{"compound": "gas-phase electron-impact dissociative ionization e + MoO2Cl → MoOCl⁺ + O + 2e", "method": "r²SCAN-D4//ωB97X-D3(BJ)", "remark": "not checked against measurements", "reaction threshold energy from thermochemistry at 0 K [eV]": 14.83}
{"compound": "CoSi2(110)/w-AlN(0001)/CoSi2(110) heterostructure under short-circuit boundary conditions", "system": "ferroelectric thickness 8 cation layers, mismatch strain applied to fluorite-phase CoSi2, abrupt junctions, one domain", "method": "r²SCAN+rVV10", "remark": "not checked against measurements", "electric field in the film perpendicular to the interfaces (positive in the polarisation direction) [MV/cm]": 6.6}
{"compound": "hydrogen interstitial close to the amorphous Al2O3/amorphous InGaZnO4 interface", "system": "0.1 Å deep in the amorphous Al2O3 measured from interface #2, number of bonds: 1 to O for charge +1 e, 1 to Ga for charge -1 e", "method": "HSE06", "remark": "one site in one model; the H stays a proton, with its electrons on the stack's own atoms; its depth differs with its charge; this method missed its lab check", "effective electron correlation energy, U_eff, of the defect in charge state 0 [eV]": -2.47}
{"compound": "TiN(100) (clean surface)", "system": "surface Ti atom (bonded to 5 N, and to F of the adsorbate; 0.1 Å above the adsorbate-free surface's top heavy atom) beside reacted hexafluoroacetylacetone (enol) (split into C5H2F5O2 (on Ti) and F (on Ti)), adsorbate coverage of 0.86 per nm²", "method": "r²SCAN on r²SCAN+rVV10 geometries", "remark": "other products may be lower", "Ti Bader charge (ground state) [e]": 2.04, "final-state partial charge on Ti from Bader analysis, including the charge of the core hole [e]": 1.68}
{"compound": "F-terminated α-cristobalite SiO2(101) (4.9 F/nm²)", "system": "N atom (bonded to 2 C, and to Si of the surface) of intact adsorbed pyridine, adsorbate coverage of 0.61 per nm²", "method": "r²SCAN on r²SCAN+rVV10 geometries", "N Bader charge (ground state) [e]": -1.40, "final-state partial charge on N from Bader analysis, including the charge of the core hole [e]": -1.23, "increase in the adsorbate's Bader electron population with the core hole (an overestimate of the charge transfer)": 0.11}
{"compound": "Hf(HN(CH3)2)(N(CH3)2)3(NH) adsorbed on Hf/N-terminated HfN(100)", "method": "rev-vdW-DF2", "remark": "the program warned about an electronic state", "smallest bond length between Hf of the adsorbate and N of the surface [Å]": 2.15, "nearest-neighbour distance from adsorbate Hf to surface Hf [Å]": 3.16, "smallest bond length between N of the adsorbate and Hf of the surface [Å]": 2.12, "max. Hf-N bond length (adsorbate) [Å]": 2.47, "max. C-N bond length (adsorbate) [Å]": 1.48}
{"compound": "Si DB backed by three O atoms near the Si0.75Ge0.25(110)/SiO2 interface, Si0.75Ge0.25 strained to Si", "system": "4.3 Å into the amorphous SiO2 from interface 2, total charge 0, reaction: Si• + H2O → Si-OH + H", "method": "RPBE + transition-state theory with a kT/h prefactor", "remark": "one path at one site in one model; an end point may not be fully relaxed; not checked against measurements", "base-10 logarithm of the reverse rate constant (s⁻¹) including zero-point energy at 125 °C": 3.7, "base-10 logarithm of the reverse rate constant (s⁻¹) including zero-point energy at 400 °C": 7.7}
{"compound": "amorphous InGaZnO_x (In/Ga/Zn molar ratio 2/1/2)", "system": "In atom (bonded to 5 O; 3.82 Å from the defect) (the lower in coupling of 2 such) at interstitial H (charge -1; as H on metal; nearest metals Zn at 1.7 Å, Zn at 1.7 Å, In at 2.7 Å, In at 3.2 Å and Zn at 3.4 Å)", "method": "LAK on r²SCAN geometries", "remark": "such values missed their lab check, which had only other elements; a learned potential made the glass; usually not the lowest form at this charge", "¹¹⁵In NMR quadrupolar coupling parameter C_Q [MHz]": -237}
{"compound": "iodine-modified NiSi(010) (initially bare, 10.6 adsorbed I/nm², Pnma indexing with b as the smallest lattice constant)", "system": "reaction 1/2 I2(g) → I(surface), 1.13 nm² surface cell", "method": "r²SCAN+rVV10", "remark": "not checked against measurements; a rebuilt layer, which a real surface needn't reach; the starting surface has a lower form", "mean reaction energy between zero coverage and this coverage [eV]": -1.14, "average ΔE of reaction over the coverage range from 7.1 per nm² to the present coverage [eV]": -0.26}
{"compound": "a-InGaZnO4 model prepared by cooling at 3 K/ps", "system": "O atom (bonded to 2 In, 1 Ga and 1 Zn; 2.77 Å from the defect) at interstitial H (charge -1; as H on metal; nearest metals In at 1.7 Å, Zn at 2.5 Å, Ga at 2.7 Å, Ga at 2.7 Å and Ga at 3.6 Å)", "method": "HSE06 on r²SCAN geometries", "remark": "such values missed their lab check; a learned potential made the glass; usually not the lowest form at this charge; includes a lasting rearrangement of the glass", "¹⁷O quadrupolar coupling constant C_Q [MHz]": 1.07}
{"compound": "hydroxylated wurtzite ZnO(0001), with 5.6 bridging OH per nm², after replacing 3.7 OH per nm² by Cl", "system": "reaction OH(surface) + 1/2 Cl2(g) → Cl(surface) + 1/2 O2(g) + 1/2 H2(g), 1.08 nm² cell", "method": "r²SCAN+rVV10", "remark": "not checked against measurements; the polar slab has an unscreened field", "mean reaction energy between zero coverage and this coverage [eV]": 0.47}
{"compound": "a-MgSiO3", "system": "reaction Mg-O + H2O → Mg-OH + H-O of one molecule with one Mg-O bond, at one 3.04 Å bond picked as typical, with the attacked Mg bonded to 5 O, and the leaving O to 2 Si at angles of 77° and 149° to the bond", "method": "rev-vdW-DF2 on r²SCAN+rVV10 geometries", "remark": "barely checked against measurements; a learned potential made the glass; other bonds change too; probably about 0.2 eV too low, to judge by coupled cluster on molecules; the search is unsure in glasses with a metal; the attacked bond doesn't fully break; counted from a lower form of the glass", "saddle-point energy (isolated molecule + pristine glass taken as zero) [eV]": 0.87}
{"compound": "a regular O atom near the interface of amorphous Al2O3 on amorphous In3GaZn2O8", "system": "4.2 Å into the amorphous In3GaZn2O8 from interface 2, total charge +1, reaction: O-H → H on another O, sought towards the channel's middle", "method": "HISS + transition-state theory with a kT/h prefactor", "remark": "one path at one site in one model; the products have a lower arrangement; not checked against measurements", "base-10 logarithm of the reverse rate constant (s⁻¹) including zero-point energy at 125 °C": 7.6, "base-10 logarithm of the reverse rate constant (s⁻¹) including zero-point energy at 400 °C": 10.0}
{"compound": "stack of α-In2Se3-type In2S3 (fourfold side up), α-In2Se3-type In2S3 (fourfold side down) and α-In2Se3-type In2S3 (fourfold side down) (bottom to top) in AcBbA BaAcB AbBcA stacking", "system": "sites labeled bottom to top, uppercase for anions and lowercase for cations", "method": "rev-vdW-DF2", "remark": "not checked against measurements; rough, as the gap is nearly or fully closed", "valence-band maximum (VBM) vs. vacuum above the slab [eV]": -7.190, "conduction band minimum relative to the top vacuum level [eV]": -7.237}
{"compound": "interstitial O in amorphous In-Ga-Zn-O with an In:Ga:Zn atomic ratio of 1:1:2", "system": "εF at the CBM, chemical potential from ½O2, site with a peroxo group for q = 0, binding Zn (2.01 Å) and In (2.17 Å) through one O, Zn (1.97 Å) and In (2.29 Å) through the other", "method": "HSE06", "remark": "a learned potential made the glass; not checked against measurements, and a related check on crystals missed; a single hole may be bound too weakly; one site in one model; includes a lasting rearrangement of the glass", "charged-state formation energy (q = -1) [eV]": -0.05}
{"compound": "gaseous HfH2F⁺", "system": "singlet, cation of: fluorodihydridohafnium", "method": "ωB97X-D3(BJ)", "hafnium–hydrogen distance (centre to ligand) [Å]": 1.791, "d(Hf–F) [Å]": 1.826, "F-Hf-H bond angle [deg]": 103, "bond angle ∠(H–Hf–H) [deg]": 104}
{"compound": "Ag", "space_group": "Fm-3m", "system": "Ag vacancy at the 1/2⟨110⟩ edge dislocation, Burgers vector 1/2⟨110⟩, line along ⟨112⟩, glide plane (111), one defect per 9.9 Å of line", "method": "GGA-PBEsol", "lowest-energy site to core center distance [Å]": 6.4, "excess Voronoi volume of its most stable site in the clean dislocation core [%]": -2.0}
{"compound": "amorphous In-Ga-Zn oxide (In:Ga:Zn = 4:1:1)", "system": "O atom (bonded to 4 In; 3.13 Å from the defect) at interstitial H (charge -1; as a hydroxyl; nearest metals Zn at 2.3 Å, In at 2.5 Å, In at 2.6 Å, In at 2.6 Å and In at 2.8 Å)", "method": "LAK on r²SCAN geometries", "remark": "such values missed their lab check; a learned potential made the glass; it may ionize in a larger cell; metals trap two of the electrons, and in HSE06 such forms are almost never as stable as charge +1", "¹⁷O quadrupolar coupling constant C_Q [MHz]": -1.67}
{"compound": "OH-covered monoclinic HfO2(-111) (2.3 terminal OH nm⁻², 2.3 bridging OH nm⁻²)", "system": "band of the bend of OH bonded to two Hf (the lower in wavenumber of 2 such; 2 modes per cell) at the reacting site before the step O-H* + MoO2Cl2 → O-MoO2Cl* + HCl, cell area 1.3 nm²", "method": "rev-vdW-DF2", "remark": "not checked against measurements", "absolute IR intensity A per cell (E-field perpendicular to the surface) [km/mol]": 49}
{"compound": "the gas-phase dissociation MgF(NH2) → Mg(NH2) + F", "method": "ωB97M-V//ωB97X-D3(BJ)", "remark": "not checked against measurements", "BDE(0 K) [eV]": 6.13}
{"compound": "gas-phase dissociative electron attachment e⁻ + 1,2,4,5-C6H2F4 → C6HF4 (SMILES Fc1[c]c(F)c(F)cc1F) + H⁻", "system": "parent molecule: 1,2,4,5-tetrafluorobenzene", "method": "B2GP-PLYP-D3(BJ)//ωB97X-D3(BJ)", "remark": "not checked against measurements", "reaction threshold energy from thermochemistry at 0 K [eV]": 4.53}
{"compound": "cleavage of the NbH3–O bond in gas-phase Nb(O)H3", "method": "ωB97M-V//ωB97X-D3(BJ)", "remark": "not checked against measurements; unsure, as CCSD(T) disagrees; a structure keeps a stray imaginary mode", "BDE(0 K) [eV]": 7.77}
{"compound": "β-gallium oxide", "space_group": "C2/m", "system": "V_O, neutral defect on the three-coordinate oxygen site (two bonds to tetrahedral gallium), at 1×10²⁰ cm⁻³, orientationally averaged", "method": "PBEsol (partly with r²SCAN force constants) + T-matrix and Boltzmann transport", "remark": "the same calculation in r2SCAN missed its lab check; a lower structure may have been missed; this charge state may not be the stable one", "κL (300 K, boundary MFP 20 nm) [W m-1 K-1]": 5.29, "κL (300 K, boundary MFP 100 nm) [W m-1 K-1]": 8.40, "κL (300 K, boundary MFP 1000 nm) [W m-1 K-1]": 12.6}
{"compound": "Cl_i defect in amorphous In-Ga oxide, cation ratio In:Ga = 1:2", "system": "at a site where it is a chloride anion at net charge -1, Cl bound to neighboring Ga at 2.47 Å and In at 2.50 Å, electron chemical potential at the CBM, μ_Cl = ½μ(Cl2)", "method": "HSE06 (relaxed in HSE06)", "remark": "a learned potential made the glass; not checked against measurements; one site in one model", "charged-state formation energy (q = -1) [eV]": -0.39}